DFT results

| Compound | Case | Method | Largest N–Si–O bond angle [°] |
|---|---|---|---|
| gaseous Si(NMe2)3(OH)⁺ | doublet, cation of: tris(dimethylamino)(hydroxy)silane | ωB97X-D3(BJ) | 121 |